Calculated properties

RPBE gives Ar at the coincidence interface of Cu(111) with Ta-terminated trigonal Ta2N(0001) (one solute atom per 0.72 nm², matched at 13:9 surface cells, rotated by 13.9°, Ta2N strained by -1.2% and -1.2%) (remark: the same calculation in r2SCAN missed its lab check; an idealized interface, with no sites tried inside the Ta2N; the conductor would break within itself first) a Rice-Wang embrittlement energy per solute atom, signed negative for embrittlers and positive for cohesion enhancers, solute ending up on the Cu fracture surface of -5.24 eV.
r2SCAN predicts that Mn substituting for Si at the coincidence interface of tetragonal MoSi$_2$(110) with Ta-terminated WC-type TaN(0001) (solute coverage 1 atom per 0.71 nm², 4:9 coincidence cell, 0.1° rotation, TaN strained 2.8% and 2.5%) (remark: this method missed its lab check; an idealized interface, with no sites tried inside the TaN; the host has moments that may be an artifact; the conductor would break within itself first) has a Rice-Wang change in work of separation per solute atom, solute on the MoSi$_2$ fracture surface (negative if embrittling) of -0.33 eV and a segregation-induced change in W$_{sep}$ per unit area (solute staying on the MoSi$_2$ fracture surface) of -0.07 J m-2.
r2SCAN gives Ru in place of Si at the MoSi$_2$(110) (tetragonal) / TiN(111) (Ti-terminated) coincidence interface (solute coverage 1 atom per 0.71 nm², 4:9 coincidence cell, 0.1° rotation, TiN strained 0.9% and 0.6%) (remark: this method missed its lab check; an idealized interface, with no sites tried inside the TiN; may not be fully relaxed; the conductor would break within itself first) a Rice-Wang change in work of separation per solute atom, solute on the TiN fracture surface (negative if embrittling) of 0.45 eV and a segregation-induced change in W$_{sep}$ per unit area (solute staying on the TiN fracture surface) of 0.10 J m-2.
PBEsol predicts that interstitial H at the coincidence interface of tetragonal MoSi2(110) with β-Si3N4(0001) (one solute atom per 0.53 nm², matched at 3:1 surface cells, rotated by 29.9°, Si3N4 strained by 3.1% and 2.8%) (remark: the same calculation in r2SCAN missed its lab check; an idealized interface, with no sites tried inside the Si3N4; the fracture surfaces are metastable) has a Rice-Wang change in work of separation per solute atom, solute on the MoSi$_2$ fracture surface (negative if embrittling) of 0.47 eV.
PBEsol predicts that phosphorus segregated at the Cu(111)∥N-terminated wz-AlN(000-1) coincidence interface (solute coverage 1 atom per 0.72 nm², 13:9 coincidence cell, 13.9° rotation, AlN strained -2.2% and -2.2%) (remark: the same calculation in r2SCAN missed its lab check; an idealized interface, with no sites tried inside the AlN; the cell's two interfaces act on each other across the thin layer; the fracture surfaces are metastable; the conductor would break within itself first) has a Rice-Wang embrittlement energy per solute atom, signed negative for embrittlers and positive for cohesion enhancers, solute ending up on the Cu fracture surface of -1.05 eV.
RPBE gives Mg at the coincidence interface of Rh(111) with Ta-terminated WC-type TaN(0001) (one solute atom per 1.00 nm², matched at 16:13 surface cells, rotated by 13.9°, TaN strained by 1.5% and 1.5%) (remark: the same calculation in r2SCAN missed its lab check; an idealized interface, with no sites tried inside the TaN; the conductor would break within itself first) a Rice-Wang change in work of separation per solute atom, solute on the TaN fracture surface (negative if embrittling) of 0.24 eV.
r2SCAN predicts that Mg substituting for Ir at the Σ5 (310)[001] symmetric tilt grain boundary in IrAl with the CsCl structure (0.85 nm² per solute atom) (remark: not checked against measurements) has a Rice-Wang embrittlement energy per solute atom, signed negative for embrittlers and positive for cohesion enhancers, solute at its lowest-energy site on either fracture surface of -1.48 eV, a change in ideal work of separation per area, solute in its most stable free-surface site on either side of -0.28 J m-2 and an E(solute at its most stable site on either fracture surface) − E(solute substituted in bulk IrAl) of -2.53 eV.
PBEsol predicts that interfacial B in the Mo(110)/Si$_3$N$_4$(0001) coincidence interface (beta polymorph of Si$_3$N$_4$) (solute coverage 1 atom per 1.05 nm², 15:2 coincidence cell, 19.5° rotation, Si$_3$N$_4$ strained 3.6% and 1.5%) (remark: the same calculation in r2SCAN missed its lab check; an idealized interface, with no sites tried inside the Si3N4; the fracture surfaces are metastable; the parted face has a broken bond, near which the guest sits; includes a transfer of charge that parted faces wouldn't have) has a Rice-Wang change in work of separation per solute atom, solute on the Si$_3$N$_4$ fracture surface (negative if embrittling) of -1.44 eV.
RPBE gives Nb at the Σ5 (210)[001] symmetric tilt grain boundary in fcc Ir (one solute atom per 0.83 nm²) (remark: only its sign in r2SCAN was checked against measurements; the fracture surfaces are metastable) a Rice-Wang embrittlement energy per solute atom, signed negative for embrittlers and positive for cohesion enhancers, solute at its lowest-energy site on either fracture surface of -0.09 eV.
PBEsol predicts that Zr in the Σ7 (0001) twist grain boundary of HCP Ru (1.33 nm² per solute atom) (remark: only its sign in r2SCAN was checked against measurements) has a Rice-Wang embrittlement energy per solute atom, signed negative for embrittlers and positive for cohesion enhancers, solute at its lowest-energy site on either fracture surface of -0.91 eV.
r2SCAN predicts that the palladium impurity at the asymmetric Σ9 CSL boundary on (111)/(-1-15), tilted about [1-10], in fcc Cu (1.00 nm² per solute atom) (remark: only its sign was checked against measurements) has a Rice-Wang embrittlement energy per solute atom, signed negative for embrittlers and positive for cohesion enhancers, solute at its lowest-energy site on either fracture surface of 0.01 eV and a change in ideal work of separation per area, solute in its most stable free-surface site on either side of 0.00 J m-2.
RPBE gives Ni at the coincidence interface of Ir(111) with N-terminated TiN(111) (one solute atom per 1.02 nm², matched at 16:13 surface cells, rotated by 13.9°, TiN strained by 0.8% and 0.8%) (remark: the same calculation in r2SCAN missed its lab check; an idealized interface, with no sites tried inside the TiN) a Rice-Wang change in work of separation per solute atom, solute on the TiN fracture surface (negative if embrittling) of 0.73 eV.
RPBE predicts that Ru substituting for Co at the coincidence interface of Si-terminated CoSi2(111) with Ru(0001) (1 solute per 0.86 nm², 7:13 surface unit cell match, twist angle 5.2°, Ru strain 2% and 2%) (remark: the same calculation in r2SCAN missed its lab check; an idealized interface, with no sites tried inside the Ru; the conductor would break within itself first) has a Rice-Wang embrittlement energy per solute atom, signed negative for embrittlers and positive for cohesion enhancers, solute ending up on the Ru fracture surface of 3.19 eV.
PBEsol predicts that Ru at the Cu(111)/Ta-terminated rock-salt TaN(111) coincidence interface (solute coverage 1 atom per 0.72 nm², 13:9 coincidence cell, 13.9° rotation, TaN strained -2.3% and -2.3%) (remark: the same calculation in r2SCAN missed its lab check; an idealized interface, with no sites tried inside the TaN; the partner has distorted; the conductor would break within itself first) has a Rice-Wang embrittlement energy per solute atom, signed negative for embrittlers and positive for cohesion enhancers, solute ending up on the Cu fracture surface of 0.88 eV.
r2SCAN+rVV10 predicts that N impurity at the coincidence-matched Mo(110)/bilayer-graphene heterointerface (1 solute per 1.12 nm², 16:22 surface-cell coincidence, twist 6.2°, graphene strain -0.1% and -2.6%) (remark: the same calculation in r2SCAN missed its lab check; an idealized interface, with no sites tried inside the graphene; may not be fully relaxed) has a Rice-Wang embrittlement energy per solute atom, signed negative for embrittlers and positive for cohesion enhancers, solute ending up on the Mo fracture surface of -0.87 eV and a ΔW$_{sep}$ (solute on the Mo fracture surface) of -0.12 J m-2.